Computed values

Within r2SCAN, an In atom (bonded to 5 O; 2.84 Å from the defect) at an O vacancy holding one H (charge +1; as H on metal; the missing O was bonded to 2 In, 1 Ga and 1 Zn; nearest metals Ga at 1.8 Å, Zn at 2.2 Å, In at 2.6 Å, In at 2.8 Å and Ga at 3.3 Å) in a-InGaZnO4 (cooling rate 270 K/ps) (remark: not checked against measurements; a learned potential made the glass; without the cell's charged background, about 0.2 eV higher per unit of positive charge; with the core hole its sign may differ) is found to have an initial-state In 1s core-level shift (CLS) from the mean In binding energy in the defect-free film of 0.26 eV and an initial-state indium 1s core-electron binding energy minus that of the same atom without the defect of 0.56 eV.